Simulation summary

Crystal; Case; Functional; Remark; Harmonic wavenumber (intensity-weighted mean) [cm-1]
low-cristobalite SiO2(101) (single-silanol coverage: 4.9 nm⁻²); "band of the O-H stretch of weakly hydrogen-bonded OH bonded to Si (the higher in wavenumber of 2 such; 3 modes per cell) at the reacting site before the step O-H* + MoOCl4 → O-MoOCl3* + HCl, 1.6 nm² surface cell"; rev-vdW-DF2; such values missed their lab check in r2SCAN+rVV10; 3621